Simulation summary

Experiment gives undoped GeS2 (amorphous) an optical gap of 3.07 eV. At the r²SCAN+rVV10 level, magnesium at the germanium position in GeS₂ (P4₂/nmc) (substitution level 1/8) shows a calculated widest gap near the Fermi level of 1.472 eV and a calculated gap between filled and empty levels of 0.000 eV.